DFT-LDA gives HfNbTa<sub>6</sub>Si<sub>8</sub> [Amm2] (remark: doubtful: it includes the strain energy of another functional's geometry) a ΔH<sub>mix</sub> relative to NbTa<sub>3</sub>Si<sub>4</sub> (Pmm2) and HfTa<sub>3</sub>Si<sub>4</sub> (Pmm2) of 0.389 meV/atom.